First-principles data

With DFT-PBEsol, we obtain for TiV₂N (P4/nmm) an intrinsic resistivity at 300 K of 33.8 μΩ cm.
Calculations on AgMg₂GaS₄ (I4̄2m) with DFT-PBEsol yield a Hill-averaged shear modulus GH of 19.55 GPa, a VRH Young's modulus of 53.21 GPa, an elastic stiffness coefficient c11 of 81.13 GPa, an elastic stiffness coefficient c12 of 58.16 GPa, an elastic stiffness coefficient c13 of 55.52 GPa and an elastic stiffness coefficient c33 of 74.92 GPa.